DFT results

cubic SrIrSb [P2₁3, No. 198] was studied in r²SCAN, where its volumetric mass density equals 8.10 g/cm^3, its energy of cohesion equals 4.52 eV/atom and its total density of states (TDOS) at E_F equals 0.205 per eV per atom.
Within PBEsol, a (0001)-oriented surface of rhombohedral Zr₃Ge₂C₂ [R3̄m, No. 166] is found to have a work function Φ of 4.96 eV.
Within r²SCAN, cubic Yb₆Ni₁₆Si₇ [Fm3̄m, No. 225] (remark: the magnetic order is undecided) is found to have a maximum on-site magnetic moment of 0.47 μ_B, a μ_0M of 0.00 T, an absolute DOS spin polarization at E_F of 0.00 % and an energy change from FM to the most stable non-FM ordering of -2 meV per magnetic atom.
A (130)-oriented surface of tetragonal CsBeNbSe₄ [I4̄, No. 82] was studied in r²SCAN, where its E_surf equals 0.13 J m⁻².
Within r2SCAN+rVV10, tetragonal Y₅Ru₄Te₅ [P4/n, No. 85] is found to have a ΔE_f of -0.86 eV/atom.
orthorhombic Sr₂Mn₂O₄Se [Pnma, No. 62] was studied in r²SCAN, where its elongation of the Wulff polyhedron equals 1.02, its flatness of the Wulff construction equals 1.36, its surface area fraction of the dominant form on the equilibrium crystal shape equals 60 %, its mean surface energy of the equilibrium morphology equals 0.77 J m⁻², its formation energy of a 5-nanometer particle equals -2.345 eV/atom and its sphericity of the Wulff shape equals 0.90.
The (101) surface of Sr3GaO [Imma] was studied in r²SCAN, where its E_surf equals 0.61 J m⁻².
A (112)-oriented surface of tetragonal Pt₂CuGa [I4/mmm, No. 139] was studied in RPBE, where its adsorption energy of atomic hydrogen at the GGA-RPBE level equals -0.40 eV, its adsorption energy of atomic sulfur at the GGA-RPBE level equals -0.88 eV and its hydrogen adsorption energy minus sulfur adsorption energy calculated with the RPBE functional equals 0.48 eV.
tetragonal Ba₄As₂Se [I4̄2d, No. 122] was studied in r²SCAN, where its volumetric mass density equals 5.20 g/cm^3, its ΔE vs. competing phases equals -31 meV per atom and its energy of cohesion equals 4.01 eV/atom.
Within r²SCAN, a (211)-oriented surface of cubic Fe₃Co₄Al [Im3̄m, No. 229] is found to have a work function Φ of 4.36 eV.
Within r2SCAN+rVV10, orthorhombic B₃ON₂F [Pnma, No. 62] is found to have a bulk modulus K of 62 GPa.
Within r²SCAN, a (106)-oriented surface of orthorhombic LaTi₃NbN₅ [Pmmn, No. 59] is found to have a work function Φ of 2.91 eV.